{"formula": "amorphous oxide of In and Ga in the atomic ratio 1:5", "case": "O atom (neighbours Ga at 1.82 Å (which has 3 O), In at 2.11 Å (5 O), Ga at 2.21 Å (5 O); 2.68 Å from the defect) at an O vacancy (charge +1; the missing O was bonded to 4 Ga; nearest metals Ga at 1.9 Å, Ga at 2.1 Å, Ga at 2.4 Å, Ga at 2.4 Å and Ga at 3.2 Å)", "xc": "HSE06 on r2SCAN geometries", "remark": "not checked against measurements; a learned potential made the glass; this form is never the stable one in HSE06", "A_iso(¹⁷O) [MHz]": -67.8, "principal ¹⁷O HFCC (smallest in magnitude) [MHz]": -53.2, "¹⁷O hyperfine tensor eigenvalue of second-largest magnitude [MHz]": -53.8, "¹⁷O HFC tensor principal value of greatest magnitude [MHz]": -96.4}
{"formula": "amorphous InGaZnO_x (In/Ga/Zn molar ratio 3/1/1)", "case": "O atom (neighbours In at 2.03 Å (which has 4 O), In at 2.08 Å (4 O), In at 2.16 Å (6 O); 3.47 Å from the defect) at an O vacancy (charge +1; the missing O was bonded to 3 In and 1 Ga; nearest metals Ga at 1.7 Å, In at 2.2 Å, In at 2.5 Å, In at 2.9 Å and In at 3.4 Å)", "xc": "LAK on r2SCAN geometries", "remark": "not checked against measurements; a learned potential made the glass; this form is never the stable one in HSE06", "A_iso(¹⁷O) [MHz]": -54.0, "principal ¹⁷O HFCC (smallest in magnitude) [MHz]": -42.3, "¹⁷O hyperfine tensor eigenvalue of second-largest magnitude [MHz]": -42.5, "¹⁷O HFC tensor principal value of greatest magnitude [MHz]": -77.2}
{"formula": "InGaZnO4 quenched into the amorphous state at 3 K ps⁻¹", "case": "O atom (neighbours In at 2.29 Å (which has 6 O), Zn at 2.29 Å (4 O), In at 2.29 Å (5 O), In at 2.32 Å (5 O), In at 2.34 Å (6 O); 2.82 Å from the defect) at an O vacancy (charge +1; the missing O was bonded to 2 In and 1 Ga; nearest metals In at 2.0 Å, Ga at 2.0 Å, In at 2.1 Å, Ga at 3.3 Å and Zn at 3.5 Å)", "xc": "LAK on r2SCAN geometries", "remark": "not checked against measurements; a learned potential made the glass; it may ionize in a larger cell; this form is never the stable one in HSE06", "A_iso(¹⁷O) [MHz]": -98.0, "principal ¹⁷O HFCC (smallest in magnitude) [MHz]": -83.0, "¹⁷O hyperfine tensor eigenvalue of second-largest magnitude [MHz]": -83.0, "¹⁷O HFC tensor principal value of greatest magnitude [MHz]": -127}
{"formula": "amorphous oxide of In and Zn in the atomic ratio 2:1", "case": "O atom (neighbours Zn at 1.86 Å (which has 4 O), In at 2.04 Å (5 O), In at 2.13 Å (6 O); 2.33 Å from the defect) at an O vacancy holding two H (charge +1; as two H on metals; the missing O was bonded to 3 In and 1 Zn; nearest metals In at 2.2 Å, In at 2.2 Å, In at 2.5 Å, Zn at 2.6 Å and In at 3.3 Å)", "xc": "LAK on r2SCAN geometries", "remark": "a learned potential made the glass; the structure isn't a minimum in HSE06; this form is never the stable one in HSE06", "A_iso(¹⁷O) [MHz]": -40.5, "principal ¹⁷O HFCC (smallest in magnitude) [MHz]": -18.2, "¹⁷O hyperfine tensor eigenvalue of second-largest magnitude [MHz]": -19.1, "¹⁷O HFC tensor principal value of greatest magnitude [MHz]": -84.3}
{"formula": "amorphous InGaZnO_x (In/Ga/Zn molar ratio 1/3/6)", "case": "O atom (neighbours Zn at 1.96 Å (which has 3 O), Zn at 1.99 Å (4 O), Zn at 2.03 Å (4 O), Zn at 2.28 Å (5 O); 6.05 Å from the defect) at an O vacancy holding one H (charge 0; as H on metal; the missing O was bonded to 1 In and 2 Zn; nearest metals Zn at 1.8 Å, In at 2.2 Å, Zn at 2.5 Å, Zn at 2.8 Å and Zn at 3.0 Å)", "xc": "LAK on r2SCAN geometries", "remark": "not checked against measurements; a learned potential made the glass; it may ionize in a larger cell; this form is never the stable one in HSE06", "A_iso(¹⁷O) [MHz]": -45.3, "principal ¹⁷O HFCC (smallest in magnitude) [MHz]": -39.0, "¹⁷O hyperfine tensor eigenvalue of second-largest magnitude [MHz]": -39.2, "¹⁷O HFC tensor principal value of greatest magnitude [MHz]": -57.6}
{"formula": "amorphous Ga2O3", "case": "O atom (neighbours Ga at 1.82 Å (which has 4 O), Ga at 1.90 Å (4 O), Ga at 1.92 Å (5 O); 2.94 Å from the defect) at an O vacancy (charge +1; the missing O was bonded to 3 Ga; nearest metals Ga at 1.7 Å, Ga at 1.7 Å, Ga at 1.8 Å, Ga at 3.7 Å and Ga at 3.7 Å)", "xc": "LAK on r2SCAN geometries", "remark": "not checked against measurements; a learned potential made the glass; this form is never the stable one in HSE06", "A_iso(¹⁷O) [MHz]": -74.0, "principal ¹⁷O HFCC (smallest in magnitude) [MHz]": -61.0, "¹⁷O hyperfine tensor eigenvalue of second-largest magnitude [MHz]": -61.0, "¹⁷O HFC tensor principal value of greatest magnitude [MHz]": -101}
{"formula": "amorphous In-Zn oxide (In:Zn = 1:1)", "case": "O atom (neighbours Zn at 1.94 Å (which has 4 O), In at 2.05 Å (4 O), In at 2.15 Å (6 O), Zn at 2.42 Å (5 O); 2.96 Å from the defect) at an O vacancy (charge +1; the missing O was bonded to 3 In; nearest metals In at 2.2 Å, In at 2.2 Å, In at 2.4 Å, Zn at 3.2 Å and Zn at 3.4 Å)", "xc": "LAK on r2SCAN geometries", "remark": "not checked against measurements; a learned potential made the glass; it may ionize in a larger cell; this form is never the stable one in HSE06", "A_iso(¹⁷O) [MHz]": -57.8, "principal ¹⁷O HFCC (smallest in magnitude) [MHz]": -48.5, "¹⁷O hyperfine tensor eigenvalue of second-largest magnitude [MHz]": -49.1, "¹⁷O HFC tensor principal value of greatest magnitude [MHz]": -75.6}
{"formula": "amorphous InGaZnO_x (In/Ga/Zn molar ratio 1/2/1)", "case": "O atom (neighbours Zn at 2.03 Å (which has 4 O), In at 2.14 Å (5 O), In at 2.15 Å (6 O), In at 2.26 Å (4 O); 3.28 Å from the defect) at an O vacancy holding one H (charge 0; as H on metal; the missing O was bonded to 2 In, 1 Ga and 1 Zn; nearest metals In at 1.7 Å, Zn at 1.9 Å, Ga at 2.5 Å, In at 2.7 Å and Zn at 3.9 Å)", "xc": "LAK on r2SCAN geometries", "remark": "not checked against measurements; a learned potential made the glass; this form is never the stable one in HSE06", "A_iso(¹⁷O) [MHz]": -56.8, "principal ¹⁷O HFCC (smallest in magnitude) [MHz]": -47.0, "¹⁷O hyperfine tensor eigenvalue of second-largest magnitude [MHz]": -47.2, "¹⁷O HFC tensor principal value of greatest magnitude [MHz]": -76.3}
{"formula": "amorphous oxide of In and Ga in the atomic ratio 1:1", "case": "O atom (neighbours Ga at 1.85 Å (which has 4 O), Ga at 1.86 Å (3 O), In at 2.19 Å (5 O); 2.88 Å from the defect) at an O vacancy (charge +1; the missing O was bonded to 3 Ga; nearest metals Ga at 1.8 Å, Ga at 2.0 Å, Ga at 2.5 Å, In at 3.4 Å and Ga at 3.9 Å)", "xc": "LAK on r2SCAN geometries", "remark": "not checked against measurements; a learned potential made the glass; it may ionize in a larger cell; this form is never the stable one in HSE06", "A_iso(¹⁷O) [MHz]": -91.0, "principal ¹⁷O HFCC (smallest in magnitude) [MHz]": -83.0, "¹⁷O hyperfine tensor eigenvalue of second-largest magnitude [MHz]": -83.0, "¹⁷O HFC tensor principal value of greatest magnitude [MHz]": -107}
{"formula": "amorphous In-Ga-Zn oxide (In:Ga:Zn = 5:1:6)", "case": "O atom (neighbours Zn at 1.87 Å (which has 4 O), Zn at 1.96 Å (4 O), In at 2.10 Å (5 O); H at 2.27 Å; 2.27 Å from the defect) at interstitial H (charge 0; as H on metal; nearest metals Zn at 1.8 Å, Zn at 1.8 Å, In at 2.1 Å, Zn at 2.9 Å and In at 3.5 Å)", "xc": "r2SCAN", "remark": "a learned potential made the glass; the structure isn't a minimum in HSE06; this form is never the stable one in HSE06", "A_iso(¹⁷O) [MHz]": -27.2, "principal ¹⁷O HFCC (smallest in magnitude) [MHz]": -4.6, "¹⁷O hyperfine tensor eigenvalue of second-largest magnitude [MHz]": -4.9, "¹⁷O HFC tensor principal value of greatest magnitude [MHz]": -72.1}
{"formula": "amorphous oxide of In and Zn in the atomic ratio 1:3", "case": "O atom (neighbours Zn at 2.01 Å (which has 4 O), Zn at 2.03 Å (4 O), Zn at 2.06 Å (5 O), In at 2.24 Å (4 O), Zn at 2.29 Å (5 O); 3.38 Å from the defect) at an O vacancy (charge +1; the missing O was bonded to 2 In and 2 Zn; nearest metals In at 1.8 Å, Zn at 2.3 Å, In at 2.6 Å, Zn at 3.2 Å and Zn at 3.3 Å)", "xc": "HSE06 on r2SCAN geometries", "remark": "not checked against measurements; a learned potential made the glass; it may ionize in a larger cell; this form is never the stable one in HSE06", "A_iso(¹⁷O) [MHz]": -41.6, "principal ¹⁷O HFCC (smallest in magnitude) [MHz]": -34.3, "¹⁷O hyperfine tensor eigenvalue of second-largest magnitude [MHz]": -34.4, "¹⁷O HFC tensor principal value of greatest magnitude [MHz]": -56.1}
{"formula": "amorphous InGaZnO_x (In/Ga/Zn molar ratio 3/2/1)", "case": "O atom (neighbours Ga at 1.86 Å (which has 3 O), Zn at 1.98 Å (4 O), In at 2.21 Å (6 O), In at 2.23 Å (6 O); 3.27 Å from the defect) at an O vacancy (charge +1; the missing O was bonded to 3 In and 1 Ga; nearest metals Ga at 1.8 Å, In at 2.3 Å, In at 2.6 Å, In at 2.7 Å and In at 3.7 Å)", "xc": "LAK on r2SCAN geometries", "remark": "not checked against measurements; a learned potential made the glass; this form is never the stable one in HSE06", "A_iso(¹⁷O) [MHz]": -33.4, "principal ¹⁷O HFCC (smallest in magnitude) [MHz]": -26.0, "¹⁷O hyperfine tensor eigenvalue of second-largest magnitude [MHz]": -26.3, "¹⁷O HFC tensor principal value of greatest magnitude [MHz]": -47.9}
{"formula": "amorphous oxide of Ga and Zn in the atomic ratio 1:5", "case": "O atom (neighbours Ga at 1.86 Å (which has 3 O), Zn at 2.01 Å (4 O), Zn at 2.04 Å (4 O), Zn at 2.05 Å (4 O); 2.9 Å from the defect) at an O vacancy (charge +1; the missing O was bonded to 2 Ga and 1 Zn; nearest metals Ga at 1.6 Å, Zn at 2.0 Å, Ga at 2.9 Å, Zn at 3.0 Å and Ga at 3.4 Å)", "xc": "r2SCAN", "remark": "not checked against measurements; a learned potential made the glass; this form is never the stable one in HSE06", "A_iso(¹⁷O) [MHz]": -51.1, "principal ¹⁷O HFCC (smallest in magnitude) [MHz]": -39.0, "¹⁷O hyperfine tensor eigenvalue of second-largest magnitude [MHz]": -39.3, "¹⁷O HFC tensor principal value of greatest magnitude [MHz]": -75.0}
{"formula": "amorphous In-Zn oxide (In:Zn = 1:2)", "case": "O atom (neighbours Zn at 1.96 Å (which has 4 O), Zn at 2.01 Å (4 O), In at 2.09 Å (4 O), In at 2.35 Å (5 O); 2.66 Å from the defect) at an O vacancy (charge +1; the missing O was bonded to 2 In and 2 Zn; nearest metals In at 2.0 Å, Zn at 2.1 Å, In at 2.2 Å, Zn at 2.9 Å and Zn at 3.5 Å)", "xc": "r2SCAN", "remark": "not checked against measurements; a learned potential made the glass; it may ionize in a larger cell; this form is never the stable one in HSE06", "A_iso(¹⁷O) [MHz]": -50.7, "principal ¹⁷O HFCC (smallest in magnitude) [MHz]": -44.0, "¹⁷O hyperfine tensor eigenvalue of second-largest magnitude [MHz]": -44.3, "¹⁷O HFC tensor principal value of greatest magnitude [MHz]": -63.9}
{"formula": "amorphous InGaZnO_x (In/Ga/Zn molar ratio 3/1/2)", "case": "O atom (neighbours Zn at 1.92 Å (which has 4 O), Zn at 2.07 Å (5 O), In at 2.15 Å (5 O), In at 2.24 Å (6 O); 2.36 Å from the defect) with the most spin in its sphere at interstitial H (charge 0; as H on metal; nearest metals Zn at 1.7 Å, In at 1.9 Å, In at 2.8 Å, Zn at 2.9 Å and Zn at 3.0 Å)", "xc": "LAK on r2SCAN geometries", "remark": "a learned potential made the glass; the structure isn't a minimum in HSE06; this form is never the stable one in HSE06", "A_iso(¹⁷O) [MHz]": -28.7, "principal ¹⁷O HFCC (smallest in magnitude) [MHz]": 0.5, "¹⁷O hyperfine tensor eigenvalue of second-largest magnitude [MHz]": 1.0, "¹⁷O HFC tensor principal value of greatest magnitude [MHz]": -87.6}
{"formula": "amorphous InGaZnO_x (In/Ga/Zn molar ratio 2/1/2)", "case": "O atom (neighbours Ga at 1.95 Å (which has 5 O), Zn at 2.08 Å (4 O), In at 2.15 Å (4 O), In at 2.46 Å (6 O); 2.68 Å from the defect) at an O vacancy (charge +1; the missing O was bonded to 1 In, 1 Ga and 1 Zn; nearest metals Ga at 1.7 Å, Zn at 2.0 Å, In at 2.1 Å, In at 3.3 Å and Zn at 3.4 Å)", "xc": "HSE06 on r2SCAN geometries", "remark": "not checked against measurements; a learned potential made the glass; the structure isn't a minimum in HSE06; this form is never the stable one in HSE06", "A_iso(¹⁷O) [MHz]": -54.4, "principal ¹⁷O HFCC (smallest in magnitude) [MHz]": -38.0, "¹⁷O hyperfine tensor eigenvalue of second-largest magnitude [MHz]": -38.6, "¹⁷O HFC tensor principal value of greatest magnitude [MHz]": -86.6}
{"formula": "amorphous oxide of In and Ga in the atomic ratio 3:1", "case": "O atom (neighbours Ga at 1.81 Å (which has 3 O), In at 2.11 Å (5 O), In at 2.15 Å (6 O); 2.98 Å from the defect) at an O vacancy (charge +1; the missing O was bonded to 2 In and 2 Ga; nearest metals Ga at 1.8 Å, Ga at 2.2 Å, In at 2.5 Å, In at 2.6 Å and In at 3.6 Å)", "xc": "HSE06 on r2SCAN geometries", "remark": "not checked against measurements; a learned potential made the glass; it may ionize in a larger cell; this form is never the stable one in HSE06", "A_iso(¹⁷O) [MHz]": -63.5, "principal ¹⁷O HFCC (smallest in magnitude) [MHz]": -54.7, "¹⁷O hyperfine tensor eigenvalue of second-largest magnitude [MHz]": -55.2, "¹⁷O HFC tensor principal value of greatest magnitude [MHz]": -80.5}
{"formula": "amorphous Ga-Zn oxide (Ga:Zn = 5:1)", "case": "O atom (neighbours Ga at 1.87 Å (which has 4 O), Ga at 1.94 Å (4 O), Zn at 2.06 Å (4 O), Ga at 2.26 Å (5 O); 2.4 Å from the defect) at an O vacancy (charge +1; the missing O was bonded to 3 Ga; nearest metals Ga at 1.9 Å, Ga at 2.1 Å, Ga at 2.4 Å, Ga at 2.4 Å and Ga at 3.2 Å)", "xc": "HSE06 on r2SCAN geometries", "remark": "not checked against measurements; a learned potential made the glass; this form is never the stable one in HSE06", "A_iso(¹⁷O) [MHz]": -50.9, "principal ¹⁷O HFCC (smallest in magnitude) [MHz]": -35.9, "¹⁷O hyperfine tensor eigenvalue of second-largest magnitude [MHz]": -35.9, "¹⁷O HFC tensor principal value of greatest magnitude [MHz]": -81.0}
{"formula": "amorphous InGaZnO_x (In/Ga/Zn molar ratio 2/1/3)", "case": "O atom (neighbours Ga at 1.93 Å (which has 5 O), Zn at 1.97 Å (4 O), Zn at 2.05 Å (4 O); 2.64 Å from the defect) at interstitial H (charge 0; as H on metal; nearest metals Zn at 1.7 Å, Zn at 1.7 Å, Zn at 2.6 Å, Zn at 2.8 Å and Zn at 3.1 Å)", "xc": "HSE06 on r2SCAN geometries", "remark": "a learned potential made the glass; this form is never the stable one in HSE06", "A_iso(¹⁷O) [MHz]": -24.7, "principal ¹⁷O HFCC (smallest in magnitude) [MHz]": 4.3, "¹⁷O hyperfine tensor eigenvalue of second-largest magnitude [MHz]": 4.6, "¹⁷O HFC tensor principal value of greatest magnitude [MHz]": -82.9}
{"formula": "amorphous InGaZnO_x (In/Ga/Zn molar ratio 2/3/1)", "case": "O atom (neighbours Ga at 1.90 Å (which has 3 O), Ga at 1.96 Å (5 O), In at 2.13 Å (5 O); 2.66 Å from the defect) at an O vacancy holding two H (charge +1; as H2; the missing O was bonded to 1 In, 2 Ga and 1 Zn; nearest metals Ga at 2.1 Å, Ga at 2.3 Å, In at 2.4 Å, Zn at 2.8 Å and Ga at 3.4 Å)", "xc": "HSE06 on r2SCAN geometries", "remark": "not checked against measurements; a learned potential made the glass; this form is never the stable one in HSE06", "A_iso(¹⁷O) [MHz]": -52.5, "principal ¹⁷O HFCC (smallest in magnitude) [MHz]": -42.4, "¹⁷O hyperfine tensor eigenvalue of second-largest magnitude [MHz]": -42.8, "¹⁷O HFC tensor principal value of greatest magnitude [MHz]": -72.2}
{"formula": "amorphous InGaZnO_x (In/Ga/Zn molar ratio 2/1/1)", "case": "O atom (neighbours Ga at 1.88 Å (which has 5 O), Zn at 2.06 Å (4 O), Zn at 2.07 Å (4 O), In at 2.21 Å (6 O); H at 2.21 Å; 2.21 Å from the defect) at interstitial H (charge 0; as H on metal; nearest metals Zn at 1.8 Å, Zn at 1.9 Å, In at 2.0 Å, Zn at 2.4 Å and Ga at 3.2 Å)", "xc": "r2SCAN", "remark": "a learned potential made the glass; this form is never the stable one in HSE06", "A_iso(¹⁷O) [MHz]": -45.7, "principal ¹⁷O HFCC (smallest in magnitude) [MHz]": -27.7, "¹⁷O hyperfine tensor eigenvalue of second-largest magnitude [MHz]": -27.9, "¹⁷O HFC tensor principal value of greatest magnitude [MHz]": -81.6}
{"formula": "amorphous Ga-Zn oxide (Ga:Zn = 1:2)", "case": "O atom (neighbours Ga at 1.83 Å (which has 3 O), Ga at 1.85 Å (4 O), Zn at 1.92 Å (4 O); 2.79 Å from the defect) at an O vacancy (charge +1; the missing O was bonded to 1 Ga and 3 Zn; nearest metals Ga at 1.6 Å, Zn at 2.0 Å, Zn at 2.2 Å, Zn at 2.3 Å and Zn at 3.2 Å)", "xc": "r2SCAN", "remark": "not checked against measurements; a learned potential made the glass; this form is never the stable one in HSE06", "A_iso(¹⁷O) [MHz]": -63.7, "principal ¹⁷O HFCC (smallest in magnitude) [MHz]": -55.6, "¹⁷O hyperfine tensor eigenvalue of second-largest magnitude [MHz]": -56.0, "¹⁷O HFC tensor principal value of greatest magnitude [MHz]": -79.6}
{"formula": "amorphous Ga-Zn oxide (Ga:Zn = 1:1)", "case": "O atom (neighbours Ga at 1.83 Å (which has 3 O), Ga at 1.87 Å (4 O), Zn at 2.04 Å (4 O); 1.96 Å from the defect) at an O vacancy holding one H (charge 0; as H on metal; the missing O was bonded to 2 Ga and 1 Zn; nearest metals Zn at 1.9 Å, Ga at 1.9 Å, Ga at 2.3 Å, Zn at 3.3 Å and Ga at 3.3 Å)", "xc": "LAK on r2SCAN geometries", "remark": "not checked against measurements; a learned potential made the glass; this form is never the stable one in HSE06", "A_iso(¹⁷O) [MHz]": -49.8, "principal ¹⁷O HFCC (smallest in magnitude) [MHz]": -34.7, "¹⁷O hyperfine tensor eigenvalue of second-largest magnitude [MHz]": -35.2, "¹⁷O HFC tensor principal value of greatest magnitude [MHz]": -79.6}
{"formula": "amorphous InGaZnO_x (In/Ga/Zn molar ratio 1/1/2)", "case": "O atom (neighbours Zn at 1.95 Å (which has 4 O), Zn at 1.98 Å (5 O), In at 2.16 Å (6 O), Zn at 2.17 Å (5 O); H at 2.28 Å; 2.28 Å from the defect) at interstitial H (charge 0; as H on metal; nearest metals Zn at 1.7 Å, Zn at 2.3 Å, In at 2.7 Å, Ga at 2.7 Å and Zn at 3.0 Å)", "xc": "LAK on r2SCAN geometries", "remark": "a learned potential made the glass; this form is never the stable one in HSE06", "A_iso(¹⁷O) [MHz]": -46.0, "principal ¹⁷O HFCC (smallest in magnitude) [MHz]": -17.0, "¹⁷O hyperfine tensor eigenvalue of second-largest magnitude [MHz]": -18.0, "¹⁷O HFC tensor principal value of greatest magnitude [MHz]": -104}
{"formula": "amorphous In-Ga oxide (In:Ga = 2:1)", "case": "O atom (neighbours Ga at 1.86 Å (which has 5 O), Ga at 1.89 Å (6 O), In at 2.12 Å (5 O); 3.18 Å from the defect) at an O vacancy (charge +1; the missing O was bonded to 1 In and 2 Ga; nearest metals Ga at 2.0 Å, In at 2.1 Å, Ga at 2.6 Å, Ga at 2.9 Å and In at 3.6 Å)", "xc": "HSE06 on r2SCAN geometries", "remark": "not checked against measurements; a learned potential made the glass; the structure isn't a minimum in HSE06; it may ionize in a larger cell; this form is never the stable one in HSE06", "A_iso(¹⁷O) [MHz]": -69.8, "principal ¹⁷O HFCC (smallest in magnitude) [MHz]": -60.4, "¹⁷O hyperfine tensor eigenvalue of second-largest magnitude [MHz]": -60.6, "¹⁷O HFC tensor principal value of greatest magnitude [MHz]": -88.5}
{"formula": "amorphous oxide of In and Ga in the atomic ratio 1:2", "case": "O atom (neighbours Ga at 1.94 Å (which has 6 O), Ga at 1.98 Å (5 O), Ga at 2.12 Å (4 O), In at 2.20 Å (6 O); 3.1 Å from the defect) at an O vacancy (charge +1; the missing O was bonded to 2 In and 1 Ga; nearest metals Ga at 1.9 Å, In at 2.7 Å, Ga at 3.0 Å, Ga at 3.2 Å and In at 3.2 Å)", "xc": "HSE06 on r2SCAN geometries", "remark": "not checked against measurements; a learned potential made the glass; it may ionize in a larger cell; this form is never the stable one in HSE06", "A_iso(¹⁷O) [MHz]": -60.7, "principal ¹⁷O HFCC (smallest in magnitude) [MHz]": -50.2, "¹⁷O hyperfine tensor eigenvalue of second-largest magnitude [MHz]": -50.4, "¹⁷O HFC tensor principal value of greatest magnitude [MHz]": -81.6}
{"formula": "amorphous In-Ga-Zn oxide (In:Ga:Zn = 1:1:4)", "case": "O atom (neighbours Ga at 1.93 Å (which has 3 O), Ga at 1.93 Å (4 O), Zn at 2.00 Å (5 O), Zn at 2.12 Å (4 O); 2.09 Å from the defect) at an O vacancy (charge +1; the missing O was bonded to 2 Ga and 1 Zn; nearest metals Ga at 1.6 Å, Zn at 1.8 Å, Ga at 2.0 Å, Ga at 3.3 Å and Ga at 3.4 Å)", "xc": "r2SCAN", "remark": "not checked against measurements; a learned potential made the glass; it may ionize in a larger cell; this form is never the stable one in HSE06", "A_iso(¹⁷O) [MHz]": -69.7, "principal ¹⁷O HFCC (smallest in magnitude) [MHz]": -63.4, "¹⁷O hyperfine tensor eigenvalue of second-largest magnitude [MHz]": -63.5, "¹⁷O HFC tensor principal value of greatest magnitude [MHz]": -82.2}
{"formula": "amorphous InGaZnO_x (In/Ga/Zn molar ratio 4/1/1)", "case": "O atom (neighbours Ga at 1.84 Å (which has 3 O), Zn at 2.00 Å (4 O), Zn at 2.03 Å (4 O), Zn at 2.20 Å (4 O); 2.6 Å from the defect) at an O vacancy (charge +1; the missing O was bonded to 1 In, 1 Ga and 2 Zn; nearest metals Ga at 1.7 Å, Zn at 2.3 Å, In at 2.4 Å, Zn at 2.5 Å and Zn at 3.3 Å)", "xc": "LAK on r2SCAN geometries", "remark": "not checked against measurements; a learned potential made the glass; it may ionize in a larger cell; this form is never the stable one in HSE06", "A_iso(¹⁷O) [MHz]": -50.5, "principal ¹⁷O HFCC (smallest in magnitude) [MHz]": -41.1, "¹⁷O hyperfine tensor eigenvalue of second-largest magnitude [MHz]": -41.3, "¹⁷O HFC tensor principal value of greatest magnitude [MHz]": -69.1}
{"formula": "amorphous oxide of In and Zn in the atomic ratio 1:5", "case": "O atom (neighbours Zn at 1.96 Å (which has 4 O), Zn at 1.98 Å (4 O), Zn at 1.99 Å (4 O), In at 2.21 Å (4 O); 3.1 Å from the defect) at an O vacancy (charge +1; the missing O was bonded to 1 In and 3 Zn; nearest metals Zn at 2.0 Å, In at 2.0 Å, Zn at 2.3 Å, Zn at 2.4 Å and Zn at 3.6 Å)", "xc": "LAK on r2SCAN geometries", "remark": "not checked against measurements; a learned potential made the glass; this form is never the stable one in HSE06", "A_iso(¹⁷O) [MHz]": -31.8, "principal ¹⁷O HFCC (smallest in magnitude) [MHz]": -23.4, "¹⁷O hyperfine tensor eigenvalue of second-largest magnitude [MHz]": -23.5, "¹⁷O HFC tensor principal value of greatest magnitude [MHz]": -48.7}
{"formula": "amorphous In-Ga-Zn oxide (In:Ga:Zn = 5:1:3)", "case": "O atom (neighbours In at 2.12 Å (which has 5 O), In at 2.13 Å (5 O), In at 2.17 Å (5 O); 2.41 Å from the defect) at an O vacancy (charge +1; the missing O was bonded to 3 In and 1 Zn; nearest metals Zn at 1.9 Å, In at 2.1 Å, In at 2.2 Å, In at 2.8 Å and Zn at 3.0 Å)", "xc": "r2SCAN", "remark": "not checked against measurements; a learned potential made the glass; it may ionize in a larger cell; this form is never the stable one in HSE06", "A_iso(¹⁷O) [MHz]": -63.1, "principal ¹⁷O HFCC (smallest in magnitude) [MHz]": -56.3, "¹⁷O hyperfine tensor eigenvalue of second-largest magnitude [MHz]": -56.9, "¹⁷O HFC tensor principal value of greatest magnitude [MHz]": -76.1}